DFT results

At the r2SCAN+rVV10 level, the (0 0 1) facet of ZnNaKO2 (space group C2/c) (4.4 Å thick) shows a surface energy γ of 0.63 J m-2.
According to hybrid DFT (HSE06), the (1 0 0) facet of Co2B (space group I4/mcm) (7.4 Å thick) (remark: doubtful: it includes the strain energy of another functional's geometry) has a surface energy γ of 2.57 J m-2.
At the DFT (LDA) level, the (0 1 0) facet of FeMnSc2CGe2 (space group Cm) (5.5 Å thick) (remark: doubtful: it includes the strain energy of another functional's geometry) shows a surface energy γ of 2.50 J m-2.
According to DFT-PBEsol, the (11-20) facet of ordered In0.25Al0.75P0.5Sb0.5 (space group P3m1) (6.3 Å thick) has a surface energy γ of 0.62 J m-2.
According to DFT-PBEsol, the (1 0 0) facet of GaAgLa6 (space group I4/mmm) (10.6 Å thick) has a surface energy γ of 0.80 J m-2.
At the PET-OMAD-S (machine-learned potential) level, the (100) surface of CsAlTe2 (space group I4/mcm) (13.4 Å film) shows a surface energy γ of 0.15 J m-2.
According to optB88-vdW, the (1 1 0) facet of ordered Hf0.25Zr0.5Ti0.25N (space group P4mm) (4.5 Å thick) (remark: doubtful: it includes the strain energy of another functional's geometry) has a surface energy γ of 1.71 J m-2.
At the hybrid DFT (HSE06) level, the (1 0 0) facet of ordered GaP0.2As0.4Sb0.4 (space group I-4m2) (4.1 Å thick) shows a surface energy γ of 0.47 J m-2.
According to BLYP, the (1 1 0) facet of RhRuHf2 (space group P4/mmm) (6.8 Å thick) has a surface energy γ of 1.49 J m-2.
According to DFT-PBEsol, the (10-11) facet of W3Te4 (space group R-3) (14.1 Å thick) has a surface energy γ of 0.36 J m-2.
At the TM level, the (001) surface of Ti4VN4 (space group I4/m) (8.4 Å film) (remark: doubtful: it includes the strain energy of another functional's geometry) shows a surface energy γ of 1.86 J m-2.
At the DFT (r2SCAN) level, the (0 0 1) facet of Zr8Sc (space group I4/mmm) (8.8 Å thick) shows a surface energy γ of 1.48 J m-2.
According to DFT (r2SCAN), the (1 0 0) facet of AlPt5 (space group C2/m) (22.9 Å thick) has a surface energy γ of 1.71 J m-2.
According to EAM (force field), the (11-20) facet of Pd3Pt (space group P-6m2) (8.2 Å thick) has a surface energy γ of 1.99 J m-2.
According to WC, the (10-10) facet of AlZrMg (space group P-62m) (6.8 Å thick) (remark: doubtful: it includes the strain energy of another functional's geometry) has a surface energy γ of 1.68 J m-2.
According to r2SCAN+SOC, the (0 1 0) facet of AuLaSrSTe2 (space group Cmcm) (14.4 Å thick) (remark: doubtful: it includes the strain energy of another functional's geometry) has a surface energy γ of 0.59 J m-2.